Simulation summary

Task: estimate the AM05 result for As2Cu2LiNaRb2 (space group Pm, no. 6) (remark: doubtful: it includes the strain energy of another functional's geometry).
Answer: heat of formation -0.29 eV per atom

Q: What does mBEEF give for As3Ga6P2Sb (space group Cm, no. 8) (remark: doubtful: it includes the strain energy of another functional's geometry)?
A: The heat of formation is -0.36 eV per atom.

Q: What does DFT (PBEsol) give for Bi4O7 (space group P-1, no. 2)?
A: The heat of formation is -1.21 eV per atom.

Q: What does r2SCAN+rVV10 give for AgPdSi2Sr (space group I-4m2, no. 119) (remark: doubtful: it includes the strain energy of another functional's geometry)?
A: The heat of formation is -0.52 eV per atom.

Q: What does r2SCAN meta-GGA give for GeRhSc (space group Pnma, no. 62)?
A: The heat of formation is -1.07 eV per atom.

Q: What does DFT (PBEsol) give for CdHg4Se4Te (space group I-4m2, no. 119)?
A: The heat of formation is -0.24 eV per atom.

Task: estimate the WC result for InPt2Y2 (space group P4/mbm, no. 127) (remark: doubtful: it includes the strain energy of another functional's geometry).
Answer: heat of formation -1.10 eV per atom

Q: What does r2SCAN meta-GGA give for V4Co5RhPt2 (space group Cm)?
A: The heat of formation is -0.18 eV per atom.

Q: What does DFT (PBEsol) give for NaH (space group Fm-3m)?
A: The heat of formation is -0.22 eV per atom.
When NaH (Fm-3m) is measured, the formation enthalpy is -56 kJ/mol (298 K, calorimetry).

Q: What does GAM give for CGa2Mn2Sc2 (space group C2/m, no. 12) (remark: doubtful: it includes the strain energy of another functional's geometry)?
A: The heat of formation is -0.04 eV per atom.

Task: estimate the HSE06 hybrid DFT result for ScTe3Y (space group P21/m, no. 11).
Answer: heat of formation -1.55 eV per atom

Task: estimate the PET-MAD-S 1.6 (machine-learned potential) result for Ca4PbTe5 (space group I4/mmm, no. 139).
Answer: heat of formation -1.65 eV per atom